DFT results

| Formula | Space group | Case | observed | Method | Result |
|---|---|---|---|---|---|
| Bi | - | (11-20) film, about 12 Å thick, with Sn for the outermost Bi | - | DFT-LDA | mean density of states in a window of roughly ±0.2 eV centred on EF 0.593 states/eV per atom |
| MoTiTe4 | P-6m2 | neutral titanium vacancy, 24-atom supercell | - | rev-vdW-DF2 | mean density of states in a window of roughly ±0.4 eV centred on EF 0.385 states/eV per atom |
| PbBaSO5 | Cm | - | - | SevenNet-l3i5 (machine-learned potential) | polycrystalline shear wave velocity 1.537 km/s; elastic Debye temperature θD 196.5 K |
| Ti | P6/mmm | (11-20) surface, 6.8 Å film | Ti (P63/mmc): mean surface energy 1.7 J/m² | PW91 | surface formation energy 2.20 J/m^2 |